Computed values

Formula, Symmetry, Functional, Lightest principal electron mass [m₀], Electron effective mass in the heaviest direction [m₀], Energy separation to the next conduction band at the CBM [eV], Minimum interband spacing to the next-higher band over near-edge electron states [eV], Energy of the lowest opposite-spin conduction state above the conduction band minimum [eV], mh* along the lightest direction [m₀]
SrCa2Sb2, P-3m1, r2SCAN+rVV10, 0.57, 0.98, 1.12, 0.80, 0.00, 0.28